Simulation summary

Ta5Ru (C2/m); DFT-r2SCAN; density: 16.25 g/cm³; mean distance to the nearest neighbour: 2.779 Å; lattice constant a: 10.31 Å; lattice constant b: 3.246 Å; lattice constant c: 6.495 Å; β of the conventional cell: 109.0 °
SrBi2O4 (C2/m, No. 12), +1.5% biaxial strain in the (100) plane; rVV10 (remark: without LO-TO splitting); highest zone-center phonon: 631 cm-1
Ca2SrSn2O7 (I4/mmm, No. 139); r²SCAN+D3(BJ) (remark: without LO-TO splitting); highest zone-center phonon: 749 cm-1
TiTa2W3N6 (P3m1, No. 156); PET-OMat-S (machine-learned potential); bulk modulus: 325 GPa